DFT results

Cs₃RbCu₂F₉ (P-3m1, No. 164) | r2SCAN shifted to the HSE06 gap | refractive index perpendicular to the c axis at 589 nm 1.71 | refractive index n in the crystallographic c direction at λ = 589 nm 1.72
Mg2V3O8 (C2/m) | r2SCAN+U | me* 4.30 m0